Calculated properties

r2SCAN+rVV10 predicts that Hf on S's site in free-standing monolayer 2H-MoS2 has a favoured charge state q for E_F in the middle of the gap of 0.00 e.
rev-vdW-DF2 gives sodium adatom on a free-standing trigonal-prismatic (2H) MoTe₂ monolayer a favoured charge state q for E_F in the middle of the gap of 1 e.